Relaxed structures from a DFT study of Si at the Σ5 (210)[001] symmetric tilt grain boundary in fcc Ir

They can include metastable forms and reference structures, such as a clean host or a free molecule. Learned potentials proposed many of the starting structures, and made any amorphous part.

A slab (Ir150), relaxed in r2SCAN with the first 25 atoms held:
150
Lattice="9.6125 4.2988 0 0 8.5976 0 0 0 38" pbc="T T F"
Ir 3.841 2.992 17.566
Ir 1.919 7.29 17.566
Ir 5.764 7.291 17.566
Ir 9.609 7.291 17.566
Ir 7.686 11.589 17.566
Ir 1.919 4.738 18.228
Ir 5.764 4.738 18.228
Ir 9.609 4.738 18.228
Ir 3.841 9.037 18.228
Ir 7.686 9.037 18.228
Ir 1.919 2.225 19.44
Ir 3.841 6.523 19.44
Ir 7.686 6.523 19.44
Ir 5.764 10.822 19.44
Ir 9.609 10.822 19.44
Ir 1.919 4.814 20.633
Ir 5.764 4.814 20.633
Ir 9.609 4.814 20.633
Ir 3.841 9.113 20.633
Ir 7.686 9.113 20.633
Ir 3.841 3.043 21.301
Ir 1.919 7.341 21.301
Ir 5.764 7.341 21.301
Ir 9.609 7.341 21.301
Ir 7.686 11.64 21.301
Ir 9.611 8.973 5.711
Ir 3.857 2.1 6.495
Ir 1.867 6.381 6.476
Ir 5.755 6.4 6.495
Ir 9.611 6.452 6.469
Ir 7.744 10.679 6.476
Ir 1.972 3.825 7.181
Ir 5.781 3.819 7.227
Ir 3.827 8.118 7.227
Ir 7.636 8.123 7.178
Ir 9.611 12.45 7.221
Ir 1.918 1.233 7.982
Ir 3.834 5.547 7.989
Ir 7.691 5.532 7.982
Ir 5.775 9.846 7.99
Ir 9.611 9.854 8.104
Ir 3.855 3.006 8.916
Ir 1.925 7.322 8.932
Ir 5.753 7.305 8.916
Ir 9.61 7.294 8.944
Ir 7.684 11.621 8.932
Ir 1.929 4.722 9.795
Ir 5.773 4.72 9.788
Ir 9.61 4.729 9.777
Ir 3.836 9.019 9.788
Ir 7.68 9.021 9.795
Ir 1.922 2.129 10.604
Ir 3.835 6.423 10.62
Ir 7.686 6.428 10.604
Ir 5.772 10.721 10.62
Ir 9.61 10.726 10.616
Ir 3.848 3.843 11.485
Ir 7.696 3.852 11.501
Ir 5.758 8.142 11.485
Ir 9.609 8.141 11.488
Ir 1.91 8.151 11.5
Ir 1.916 5.561 12.368
Ir 5.763 5.563 12.358
Ir 9.608 5.561 12.366
Ir 3.842 9.862 12.358
Ir 7.69 9.859 12.368
Ir 1.921 2.974 13.167
Ir 5.766 2.974 13.172
Ir 3.841 7.272 13.172
Ir 7.685 7.273 13.167
Ir 9.61 11.579 13.194
Ir 3.844 4.699 14.085
Ir 7.687 4.699 14.082
Ir 1.919 8.998 14.082
Ir 5.762 8.998 14.085
Ir 9.609 8.999 14.08
Ir 3.842 2.12 14.939
Ir 1.92 6.416 14.939
Ir 5.764 6.419 14.938
Ir 9.609 6.421 14.94
Ir 7.687 10.715 14.94
Ir 1.92 3.818 15.751
Ir 5.766 3.82 15.751
Ir 3.84 8.119 15.751
Ir 7.686 8.118 15.751
Ir 9.609 12.421 15.762
Ir 1.919 1.273 16.655
Ir 3.842 5.572 16.657
Ir 7.686 5.573 16.656
Ir 5.762 9.87 16.656
Ir 9.608 9.871 16.658
Ir 1.919 1.32 22.219
Ir 3.839 5.624 22.217
Ir 7.687 5.623 22.215
Ir 5.763 9.922 22.215
Ir 9.61 9.923 22.218
Ir 1.919 3.882 23.092
Ir 5.765 3.886 23.096
Ir 3.842 8.184 23.095
Ir 7.687 8.185 23.096
Ir 9.61 12.482 23.096
Ir 3.841 2.184 23.915
Ir 1.919 6.475 23.931
Ir 5.763 6.481 23.912
Ir 9.608 6.482 23.915
Ir 7.686 10.78 23.912
Ir 3.847 4.753 24.801
Ir 7.689 4.754 24.792
Ir 1.92 9.055 24.796
Ir 5.762 9.052 24.792
Ir 9.604 9.053 24.801
Ir 1.919 3.044 25.673
Ir 5.76 3.044 25.664
Ir 3.846 7.335 25.674
Ir 7.691 7.342 25.664
Ir 9.605 11.634 25.674
Ir -0.001 1.331 26.496
Ir 1.92 5.63 26.491
Ir 5.774 5.638 26.506
Ir 3.84 9.929 26.497
Ir 7.678 9.937 26.506
Ir 0.003 3.912 27.39
Ir 3.836 3.912 27.39
Ir 7.684 3.912 27.369
Ir 1.919 8.205 27.376
Ir 5.768 8.211 27.369
Ir 1.92 2.225 28.232
Ir 0.004 6.502 28.208
Ir 3.837 6.501 28.207
Ir 7.694 6.506 28.206
Ir 5.759 10.806 28.205
Ir 1.919 4.779 29.124
Ir 5.787 4.78 29.062
Ir 9.608 4.792 29.056
Ir 3.843 9.091 29.057
Ir 7.665 9.079 29.062
Ir 0.049 3.035 30.008
Ir 3.792 3.035 30.01
Ir 1.922 7.264 30.036
Ir 5.769 7.317 29.994
Ir 7.685 11.615 29.994
Ir 1.921 1.255 30.699
Ir 3.896 5.616 30.724
Ir 9.558 9.917 30.725
Ir 7.702 5.619 30.762
Ir 5.75 9.917 30.761
Ir 5.744 3.877 31.468
Ir 3.861 8.19 31.486
Ir 7.712 8.177 31.468
Ir 9.595 12.489 31.485
